formula	space group	system	method	remark	result
amorphous indium-gallium oxide (1:1 In:Ga)	-	108 O atoms, non-defective cell, melt-quench realization 6	r²SCAN	such values missed their lab check; a learned potential made the glass	all-site mean magnitude of C_Q (e²qQ/h) for ¹⁷O 3.92 MHz; ⟨abs(C_Q)⟩ of ¹⁷O over the 74 sites with 3 metal–O bonds each 4.60 MHz; ⟨abs(C_Q)⟩ of ¹⁷O over the 34 sites with 4 metal–O bonds each 2.44 MHz
4H-carborundum	P6₃mc, No. 186	Ir interstitial (Irᵢ), 4H polytype, charge +2, spin 1/2, about Cs symmetry, nucleus: Ir with 6 C at 2.17 to 2.36 Å and 5 Si at 2.18 to 2.63 Å, part of the defect and with the most spin	DD-PBE0 on HSE06 geometries	this charge is never the stable one; sensitive to the k-mesh	site spin magnetisation (Voronoi-cell integration) 0.439 electrons
vitreous ZnSnO₃	-	reaction Zn-O + H2 → Zn-H + H-O of one molecule with one Zn-O bond, attack on Zn in one ZnO4 unit, breaking a representative 2.07 Å bond to O with 3 Zn and 1 Sn neighbors at 80°, 109° and 125° to that bond	PBE0-D3(BJ) on r²SCAN+rVV10 geometries	the same calculation in r2SCAN+rVV10 missed its lab check on reaction energies; a learned potential made the glass; other bonds change too; the search is unsure in glasses with a metal; reducing the cations instead may be far more favourable; the energy may include a settling of the glass	energy of reaction from the separated gas molecule and glass, negative when energetically favored 1.57 eV
the reaction H2* → 2 H* on Al-terminated RuAl(100) precovered with 7.4 CH3 per nm²	-	1.07 nm² cell	RPBE//rev-vdW-DF2	not checked against measurements; a stray imaginary mode, so a lower structure may lie near	reaction energy with each species adsorbed separately -0.42 eV
single interstitial W atom in a-LaAlO₃	-	q = +1, average of the lowest-energy sites of the cells	r²SCAN	this method missed its lab check; a learned potential made the glass	distance from W to its nearest neighbor 1.98 Å
amorphous In-Ga-Zn oxide (In:Ga:Zn = 2:1:2)	-	In atom (bonded to 5 O and 1 H; to 6 O without the defect; 2.22 Å from the defect) at an O vacancy holding two H (charge 0; as two H on metals; the missing O was bonded to 3 In and 1 Zn; nearest metals In at 2.0 Å, Zn at 2.1 Å, In at 2.2 Å, In at 2.3 Å and Zn at 3.6 Å)	HSE06 on r²SCAN geometries	such values missed their lab check, which had only other elements; a learned potential made the glass	¹¹⁵In NMR quadrupolar coupling parameter C_Q 200 MHz
Sn replacing Ga, plus added F, near the interface of an amorphous HfO₂ layer on amorphous InGaZnO₄	-	1.1 Å from interface 1 on the amorphous InGaZnO₄ side	r²SCAN	one site in one model; a lower state of another sort isn't counted; includes a wider rearrangement of the stack; not checked against measurements	E_bind (> 0 if bound) relative to interstitial F 5.0 Å into amorphous InGaZnO₄, EF at mid-gap (a-InGaZnO₄) 0.30 eV; F dissociation energy to interstitial F 5.0 Å into a-InGaZnO₄, EF at the CBM of a-InGaZnO₄ 0.28 eV
amorphous-phase In₂O₃	-	In atom (bonded to 5 O at 2.12 to 2.20 Å), non-defective cell, melt-quench realization 7	HSE06 on r²SCAN geometries	such values missed their lab check, which had only other elements; a learned potential made the glass	¹¹⁵In NMR quadrupolar coupling parameter C_Q 309 MHz
GaAs (gallium monoarsenide)	-	complex of Cu at the Ga position and S at the As position (Cu_Ga–S_As), charge -1, C3v symmetry, atom: the defect's S, with 1 Cu and 3 Ga as neighbours	RPBE at r²SCAN's lattice	-	highest local vibrational mode (LVM) frequency with only this atom allowed to move (64-site supercell, single-k-point sampling) 261 1/cm
the reaction Cu(hfac)2* → Cu(hfac)* + hfac* on Al-terminated θ-CuAl2(001) precovered with 1.6 CH3CH(CH2)CH3 per nm²	-	1.83 nm² cell, hfac: hexafluoroacetylacetonate	RPBE//rev-vdW-DF2	the layer has a lower arrangement that the search missed; the saddle has no imaginary mode on a rigid slab; the surface itself rearranges; the top lies below the separated reactants or products	saddle-point energy with respect to the gaseous reactant -2.16 eV; transition-state energy relative to that on the clean surface, both referenced to the gas phase 0.83 eV
Pb-substituted perovskite CaTiO₃ (2 Pb on Ca sites per 8 formula units)	-	one SQS realization, zero-stress geometry, s.g. P42mc	r²SCAN+rVV10	not checked against measurements	average Pb–ligand bond length 2.705 Å; shortest Pb–X bond (X = any bonded atom) 2.427 Å; effective co-ordination number of lead 9.9; average Ca–ligand bond length 2.479 Å; shortest Ca–X bond (X = any bonded atom) 2.318 Å; effective co-ordination number of calcium 7.9
antipolar orthorhombic (Pbca) ZrO₂ doped with 12.5 cat.% Sc, charge-compensated by oxygen vacancies on 3.12% of the O sites	-	Zr₂₈Sc₄O₆₂ SQS supercell, one configuration, matched to the polar phase's (111) plane at 0% biaxial strain, own lowest-energy orientation	GGA-PBEsol	not checked against measurements	short lattice constant of the pseudocubic cell 5.026 Å; intermediate pseudo-cubic cell parameter 5.096 Å; longest pseudocubic lattice parameter 5.218 Å
the reaction HCl* → Cl* + H* on Si-terminated TaSi2(10-12) precovered with 5.2 Cl per nm²	-	1.53 nm² cell	RPBE//rev-vdW-DF2	any barrier to entering the layer is left out	saddle-point energy with respect to the gaseous reactant 0.41 eV
Pca2₁ HfO₂ with 6.25% Ag on cation sites, compensated by vacancies on 4.69% of O sites	-	0 GPa, Hf₃₀Ag₂O₆₁ quasirandom supercell, single configuration, single domain, 1-axis on the long axis, 3-axis on the polarization vector as defined from cubic fluorite	GGA-PBEsol	not checked against measurements; uncertain, as one strain is very soft	piezoelectric tensor component d33 -1.3 pm/V; piezoelectric tensor component d31 2.5 pm/V; piezoelectric tensor component d32 -3.9 pm/V; piezoelectric tensor component d15 5.1 pm/V; piezoelectric tensor component d24 13.8 pm/V
GaP (gallium monophosphide)	-	complex of Si at the Ga position and Si at the Ga position (Si_Ga–Si_Ga), charge +1, spin 1/2, about C2v symmetry, nucleus: Ga with 4 P at 2.34 to 2.37 Å, 3.86 Å from the atom with the most spin, mean of 2 alike	PBEsol on HSE06 geometries	-	site spin magnetisation (Voronoi-cell integration) 0.042 electrons
bare Cu(111)	-	one impact of a neutral 25 eV Cl atom, incident along the normal, aimed at a point 0.1 Å from the highest Cu atom, on a line that passes 0.10 Å from Cu at the top and 1.36 Å from Cu 2.1 Å below the top, slab at 0 K, depths below the host's highest atom, negative above it	r²SCAN molecular dynamics	one trajectory, not a mean	r(projectile–nearest atom) at t = 46.8 fs 2.97 Å; r(projectile–nearest atom) at t = 64.2 fs 3.24 Å; r(projectile–nearest atom) at t = 82.7 fs 3.50 Å; r(projectile–nearest atom) at t = 103.6 fs 3.78 Å; r(projectile–nearest atom) at t = 126.9 fs 4.07 Å
α-aluminum(III) oxide	R3̄c, No. 167	complex of C at the O position and F at the O position (C_O–F_O), charge +1, spin 1, about C1 symmetry, nucleus: O with 4 Al at 1.86 to 1.98 Å, 2.72 Å from the atom with the most spin	HSE	the ground state is unsure	¹⁷O A_iso -12.0 MHz; ¹⁷O anisotropic HFCC A_aniso (A∥ = A_iso + 2A_aniso) -3.29 MHz; oxygen-17 quadrupole coupling constant (QCC) 2.21 MHz; EFG asymmetry (Vxx − Vyy)/Vzz 0.47; site spin magnetisation (Voronoi-cell integration) 0.040 electrons; net s-electron spin within the atom's projector augmented-wave sphere 0.003 electrons
Ge (germanium)	Fd3̄m, No. 227	ordered substitutional alloy with O occupying 1/16 of the Ge sites, neutral Imm2 Ge₁₅O cell, uniaxial tension along [111], other stress components relaxed	RPBE	the cell distorts with no load, and only one orientation of that was followed	true stress at 15% elongation 8.15 GPa; true stress at 17.5% elongation 8.30 GPa; true stress at 20% elongation 8.01 GPa
Ca and Si co-doped wurtzite Al₀.₇₅Sc₀.₂₅N (4.17% and 4.17% of cation sites, respectively)	-	unstressed, one Al₃₂Sc₁₂Si₂Ca₂N₄₈ SQS, uniform polarity inversion across the flat-layer hexagonal state	r²SCAN+rVV10	not checked against measurements	transition-state energy for polarization switching, relative to the initial polar state 137.8 meV per formula unit; E_reversed − E_initial (dopants fixed in place) 16.8 meV per formula unit; c-axis spontaneous polarization, half the polarization change on switching 115.0 μC cm⁻²
a shorted capacitor of polar (Pca21) Hf0.5Zr0.5O2 (001) between RuAl(110) electrodes	-	8 cation planes thick, ordered alloy, CsCl-type RuAl strained to fit the film, abrupt single-domain model, polarization counted from cubic fluorite, with 1/2 F added for each outermost cation at its top interface, polarized toward the top interface, planes counted from the interface that the polarization points away from	r²SCAN+rVV10	not checked against measurements	average cation Bader charge in cation layer 7 2.67 e; average cation Bader charge in cation layer 8 2.48 e
hydroxylated wurtzite-phase ZnO(101̄0) carrying 3.0 terminal and 3.0 bridging OH with 3.0 co-adsorbed H₂O per nm²	-	C atom (in C6H18N3Sn; bonded to 3 H and N; one of 6 alike) of the adsorbed product of the step O-H* + Sn(NMe2)4 → O-Sn(NMe2)3* + HNMe2, surface coverage 0.75 nm⁻²	PBEsol ΔSCF on r²SCAN+rVV10 geometries	not checked against measurements; the product may have lower forms	C 1s BE shift vs. C bonded to 3 H and N in Sn(NMe2)4(g) -0.81 eV
MoCl₄* → MoCl₃* + Cl* on Si-terminated tetragonal MoSi₂(112) with 16.9 preadsorbed Si atoms/nm²	-	in-plane cell area 1.24 nm²	harmonic transition-state theory on r²SCAN+rVV10//rev-vdW-DF2	the same calculation in rev-vdW-DF2 missed its lab check on clean surfaces' barriers; the layer has a lower arrangement that the search missed; the surface itself rearranges; counts from the reactant's rearranged layer; the barrier may be too low, as DFT didn't follow the whole path; may be too fast, as any rise to the separated fragments isn't counted	log10 of the reactive sticking coefficient at 300 °C 0.0
zinc-blende Si₀.₅Ge₀.₅	-	Ni at the Si position (Ni_Si), an ordered alloy, charge -2, spin 1, about C3v symmetry, nucleus: Ge with 1 Ni at 2.33 Å and 3 Si at 2.39 to 2.41 Å, 2.33 Å from the atom with the most spin, mean of 3 alike	DD-PBE0 on HSE06 geometries	-	site spin magnetisation (Voronoi-cell integration) 0.118 electrons
wurtzite AlN	P63mc	Y on Al's site next to a vacancy of Al, charge -1, spin 1, about Cs symmetry, nucleus: Al with 4 N at 1.78 to 1.92 Å, 3.14 Å from the atom with the most spin, mean of 2 alike	PBEsol on HSE06 geometries	-	²⁷Al CQ -6.28 MHz; site spin magnetisation (Voronoi-cell integration) 0.003 electrons
out-diffusion of fluorine at the (110) face of tungsten	-	weakest-bound F_ads of 6 per cell (10.5 atoms nm⁻²), starting 2.15–4.3 Å below the surface and ending in the first 2.15 Å below it, both at minimum-energy sites, coadsorbates staying on the surface	rev-vdW-DF2	not checked against measurements; the saddle leads to a state with another adatom moved; not the effective barrier, as the route passes a lower minimum that would trap the atom	ETS − EIS without zero-point energy 0.74 eV
mono-Cl-terminated Si(100)-(2×1) (one Cl bonded to each dimer atom)	-	etch step Cl(g) → Cl (on its neighbour Si), with none of the surface's bonds parted (the first reaction of Cl• near the Si-Si back bond of (*O)(*Si)(*SiCl)SiCl; O inserted in one of its back bonds), surface area of 1.18 nm² per cell	rev-vdW-DF2//r²SCAN+rVV10	not checked against measurements; without the halogen atom's spin-orbit coupling	energy of adsorption before the reaction step (negative if bound) -0.40 eV
antipolar orthorhombic (Pbca) ZrO₂ doped with 3.12 cat.% Zn, charge-compensated by oxygen vacancies on 1.56% of the O sites	-	Zr₃₁ZnO₆₃ SQS supercell, one configuration, matched to the polar phase's (001) plane at +2% biaxial strain, own lowest-energy orientation	r²SCAN+rVV10	-	cell volume normalised by the number of cation sites 34.30 Å³; average in-plane stress (positive = tensile, negative = compressive) 6.6 GPa
amorphous gallium-zinc oxide (1:2 Ga:Zn)	-	O atom (bonded to 1 Ga and 2 Zn; 3.29 Å from the defect) at an O vacancy holding one H (charge -1; as H on metal; the missing O was bonded to 4 Zn; nearest metals Zn at 1.7 Å, Zn at 2.0 Å, Zn at 2.3 Å, Zn at 2.7 Å and Zn at 3.3 Å)	r²SCAN	not checked against measurements; a learned potential made the glass; it may ionize in a larger cell; metals trap two of the electrons, and in HSE06 such forms are almost never as stable as charge +1; includes a lasting rearrangement of the glass; without the cell's charged background, about 0.2 eV higher per unit of positive charge; with the core hole its sign may differ	initial-state O 1s core-level shift (CLS) from the mean O binding energy in the defect-free film -0.02 eV; O 1s BE shift (initial state only, same atom, defective minus pristine) -0.23 eV
amorphous indium-zinc oxide (1:2 In:Zn)	-	O atom (neighbours Zn at 1.98 Å (which has 4 O), In at 2.12 Å (5 O), In at 2.21 Å (4 O); 3.75 Å from the defect) at an O vacancy holding one H (charge -1; as H on metal; the missing O was bonded to 3 In and 1 Zn; nearest metals In at 2.2 Å, In at 2.2 Å, Zn at 2.3 Å, In at 2.3 Å and In at 3.1 Å)	HSE06 on r²SCAN geometries	such values missed their lab check; a learned potential made the glass; it may ionize in a larger cell; metals trap two of the electrons, and in HSE06 such forms are almost never as stable as charge +1; the sign means little, as η is near 1	¹⁷O QCC (C_Q) 4.44 MHz; electric-field-gradient (EFG) asymmetry η 0.91
ferroelectric LiTaO3	R3c	Au on Ta's site	r²SCAN	-	QTAIM charge of the Au atom with the defect in the +3 charge state 1.85 e; QTAIM charge of the Au atom with the defect in the +2 charge state 1.87 e; QTAIM charge of the Au atom with the defect in the +1 charge state 1.84 e; QTAIM charge of the Au atom with the defect in the 0 charge state 1.79 e; QTAIM charge of the Au atom with the defect in the -1 charge state 1.56 e; QTAIM charge of the Au atom with the defect in the -3 charge state 1.02 e
(101) surface of α-cristobalite SiO₂ with 4.9 Q³ silanols per nm²	-	reaction O-TaCl3(OH)* + H2O → O-TaCl2(OH)2* + HCl (co-reactant's ligand exchange; following O-H* + TaCl5 → O-TaCl4* + HCl and then O-TaCl4* + H2O → O-TaCl3(OH)* + HCl; the grafted Ta is bonded to one O and one OH of the surface), in-plane supercell area of 1.63 nm²	HSE06-D3(BJ)//r²SCAN+rVV10	r2SCAN+rVV10 missed its lab check on barriers; no saddle was found	ΔE‡ relative to the adsorbed reactants 1.10 eV; overall activation energy (maximum energy increase from any state to any later state, including desorption) 1.10 eV
atomic Al adsorbed on Al/Rh-terminated RhAl(110) precovered with 5.9 P per nm²	-	in-plane cell area 1.01 nm²	optB88-vdW//rev-vdW-DF2	the same calculation in rev-vdW-DF2 missed its lab check on clean surfaces; the surface itself rearranges	E_f vs. bulk Al -0.81 eV; shift in adsorption energy vs. the clean surface (positive if weaker) -0.17 eV